Q: What does LAK on r2SCAN geometries give for an O atom (bonded to 3 In and 1 Zn at 2.01 to 2.37 Å) in amorphous In-Zn-O with In:Zn = 2:1 (quenched sample no. 1, free of defects) (remark: such values missed their lab check; a learned potential made the glass)?
A: The C_Q(¹⁷O) is 1.53 MHz.

Q: What does HSE06 on r2SCAN geometries give for a Zn atom (bonded to 4 O; 3.27 Å from the defect) at interstitial H (charge -1; as H on metal; nearest metals Zn at 1.6 Å, Ga at 2.6 Å, Zn at 2.6 Å, Zn at 3.0 Å and Ga at 3.1 Å) in amorphous Ga-Zn-O with Ga:Zn = 1:1 (remark: such values missed their lab check; a learned potential made the glass; usually not the lowest form at this charge)?
A: The ⁶⁷Zn quadrupole coupling constant (C_Q) is 21.0 MHz.

Task: estimate the collision-limit rate theory on PBE0-D3(BJ)//ωB97X-D3(BJ) result for gas-phase ligand exchange between Ni(CH2CHCH2)2 and BH3 to form NiH(CH2CHCH2) and BH2CH2CHCH2 (remark: not checked against measurements; no saddle was found, and the real rate may be far lower).
Answer: upper-bound log₁₀[k_∞(100 °C)/(cm³ molec⁻¹ s⁻¹)] -22.9, upper-bound log₁₀[k_∞(200 °C)/(cm³ molec⁻¹ s⁻¹)] -19.4, upper-bound log₁₀[k_∞(300 °C)/(cm³ molec⁻¹ s⁻¹)] -17.1 and upper-bound log₁₀[k_∞(400 °C)/(cm³ molec⁻¹ s⁻¹)] -15.6

Q: What does rev-vdW-DF2 give for the reaction BH2Cl* → BH2* + Cl* on Mo(321)?
A: The stretched B-Cl bond length in the TS geometry (bond breaking) is 2.23 Å, the magnitude of the imaginary vibrational wavenumber at the saddle point, slab kept rigid is 231 cm⁻¹, the net QTAIM charge on the adsorbate in the transition state is -0.92 e and the ΔZPE‡ (forward) is -0.04 eV.

Q: What does CCSD(T)//ωB97X-D3(BJ) give for gaseous RuO4 (name: ruthenium tetroxide) (remark: not checked against measurements)?
A: The IE_ad is 12.39 eV and the adiabatic electron affinity (EA_a) is 2.82 eV.

Task: estimate the PBEsol (partly with r2SCAN force constants) + T-matrix and Boltzmann transport result for an Al(Si) center in 3C-SiC in F-43m (defects of charge -1 at 1×10²⁰ cm⁻³, 300 K, single-mode relaxation time approximation, no scattering by free electrons or holes) (remark: the same calculation in r2SCAN missed its lab check on dopants that give free carriers; the defect's scattering is probably a little low).
Answer: 50% accumulation frequency of the lattice thermal conductivity 4.8 THz and phonon MFP Λ at κ_cum/κ_L = 50% 730 nm

Task: estimate the HSE06 ΔSCF on r2SCAN+rVV10 geometries result for a Cl atom (bonded to Hf of the surface; accepting an H bond from O) of reacted SiMe3Cl (split into C3H9Si (on O) and Cl (on Hf)) on hydroxylated monoclinic HfO2(-111) surface (2.3 terminal OH/nm², 2.3 bridging OH/nm²) (0.76 nm⁻² coverage) (remark: its lab check passed, but had no case like this; other products may be lower).
Answer: chlorine 2p3/2 ionisation energy referred to the adsorbate-free surface's vacuum level after calibration against a single measured line 203.20 eV

Task: estimate the r2SCAN with HSE06 band edges result for a Bi(Ga) center in GaInZnO4 in R3m (remark: such peaks were too low in GaN).
Answer: luminescence peak if a centre of charge 0 captures a hole radiatively 0.78 eV

Q: What does r²SCAN give for AlCo in Pm-3m (under uniaxial tension along [111], all other stress components relaxed) (remark: run without spin, though a magnetic state lies lower at the highest stress)?
A: The Co-Al bond length (most elongated bond of this type) under a tensile strain of 12.5% is 2.747 Å, the Co-Al bond length (most elongated bond of this type) under a tensile strain of 15% is 2.808 Å, the Co-Al bond length (most elongated bond of this type) under a tensile strain of 17.5% is 2.869 Å, the Co-Al bond length (most elongated bond of this type) under a tensile strain of 20% is 2.930 Å, the Co-Al bond length (most elongated bond of this type) under a tensile strain of 22.5% is 2.991 Å and the Co-Al bond length (most elongated bond of this type) under a tensile strain of 25% is 3.052 Å.

Task: estimate the r²SCAN result for Hf0.5Zr0.5O2:Sc (Pca2₁, 6.25% cation-site substitution, 1.56% of O sites vacant for charge balance) ((111) film biaxially strained by -2%, one Hf15Zr15Sc2O63 SQS, P reversal in 32 f.u., lowest path found, path unconstrained) (remark: not checked against measurements).
Answer: ferroelectric switching barrier 26.1 meV per formula unit

Task: estimate the HSE result for the hydrogen interstitial (H_i) in the vicinity of the interface between HfO2/SiO2 and Si0.5Ge0.5(001) coherently strained to silicon (3.0 Å into the amorphous SiO2 from interface 2, the first interface of SiO2 with HfO2, bonded to 1 O at charge +1, bonded to 1 Si at charge -1) (remark: one site in one model; one charge is only metastable; a lower state of another sort isn't counted; this method missed its lab check; includes rebonding).
Answer: configuration-coordinate difference ΔQ between the +1 and -1 charge states 18.2 amu^½ Å

Task: estimate the harmonic transition-state theory on optB88-vdW//rev-vdW-DF2 result for breakdown of SiHOH already adsorbed on tungsten (110) into OH* and SiH* (remark: the same calculation in rev-vdW-DF2 missed its lab check on barriers).
Answer: log10 k_f(200 °C) in s⁻¹ 5.2, log10 k_f(300 °C) in s⁻¹ 6.4, log10 k_f(400 °C) in s⁻¹ 7.3 and log10 of the reverse reaction rate per site in s⁻¹ at unit coverages and 300 °C 5.0